complex between the products Ru(OH)$_3$F$_2$ and HF of the gas-phase Ru(OH)$_2$F$_3$ + H$_2$O protolysis, doublet
functional: ωB97X-D3(BJ)
distance between the Ru and F atoms whose bond is broken in the reaction: 3.44 Å
Ru-F MBO (bond broken on reaction): 0.03
distance between the H and O atoms whose bond is broken in the reaction: 3.76 Å
H-O MBO (bond broken on reaction): 0.00
d(Ru–O) for the bond formed by the reaction: 1.81 Å
bond order (Mayer) of the Ru–O bond formed on going from reactants to products: 1.06